First-principles data

| formula | space group | theory | density ρ [g/cm³] | formation energy with respect to competing phases [meV per atom] | atomization energy per atom [eV per atom] | lab value |
|---|---|---|---|---|---|---|
| PbLu2Se4 | P2/m | r²SCAN+rVV10 | 7.30 | 32 | 4.93 | PbLu2Se4 (orthorhombic, Pnma): density 7.8206 g/cm³ (calculated from X-ray cell) |
| rhombohedral In4SnTeSe4 | R3m, #160 | r²SCAN+rVV10 | 5.49 | 25 | 3.29 | - |